First-principles data

crystal	symmetry	theory	remark	mean electron effective mass [electron masses]
Ti2Ir2BiSb	P-4m2, no. 115	DFT-r2SCAN	doubtful	0.71
BaMg2H6	P4/mmm, no. 123	EV93	-	0.42
Zn2Hg2SSe3	P3m1	r²SCAN+D3(BJ)	-	0.05
InB4N5	Imm2	SCAN+rVV10	-	0.50
Cs5CuAs2	R-3m, no. 166	DFT (LDA)	-	0.21
filled β-cristobalite-type CsTaN2	-	DFT-r2SCAN	-	0.39
LiInP	P-3m1, no. 164	DFT-PBEsol	-	0.35
SnHf4O9	C2, no. 5	AM05	-	1.74
InAl4Sb3As2	R3m, no. 160	optB88-vdW	-	0.08
SrZnCdF6	P312, no. 149	optB88-vdW	-	0.56
Mg2GeSiN4	I-4	r²SCAN+D3(BJ)	-	0.62
BaBeSbH	P3m1, no. 156	PBEsol+D3(BJ)	-	0.84
BeCu2Cl4	I-42m, no. 121	GFN1-xTB (tight binding)	-	0.39
ZrSi2C3	P3m1, no. 156	DFT-PBEsol	-	0.58
ScAlTa2O8	Cmmm, no. 65	DFT-PBEsol	doubtful	1.00
Rb3NaCuI5	Imm2, no. 44	r²SCAN+rVV10	-	0.31
Na2PbCdCl6	R3, no. 146	DFT-r2SCAN	-	0.86
Sb3O4Br	P4/mmm, no. 123	DFT-HSE06	-	0.27
CaSn2N2	R-3m, no. 166	r²SCAN+rVV10	-	1.13
CuGaSeS	Cc	DFT (LDA)	-	0.08
Sr2CN2ClBr	Cm, no. 8	DFT-r2SCAN	-	0.46
Zn4SnSiO8	F-43m, no. 216	DFT-r2SCAN	-	0.27
ZnAlSbTe	R3m, no. 160	DFT (LDA)	-	0.10
Pb5SSe2Te2	R3m, no. 160	DFT-PBEsol	-	0.12